| compound | space group | functional | lattice-mismatch strain for the best symmetry-conserving match to an α-Al2O3(0001) substrate [%] | smallest supercell area matching sapphire(0001) to within 2% [Å²] | epitaxial strain on Co(0001) (best simple symmetry-preserving lattice match) [%] | ε_misfit (best simple match on α-Al₂O₃(0001)) [%] |
|---|---|---|---|---|---|---|
| trigonal NiGeTeO6 | P-31c | r2SCAN+U | 0.60 | 21 | 0.6 | 0.60 |